Calculated properties

| crystal | space group | functional | remark | Ge₂BiSb₃Te₈–Ge₂BiSb₃Se₈ mixing energy (Cm endmembers as reference) [meV atom⁻¹] |
|---|---|---|---|---|
| Ge₂BiSb₃Te₄Se₄ | #8 | r2SCAN | doubtful: it includes the strain energy of another functional's geometry | 29.12 |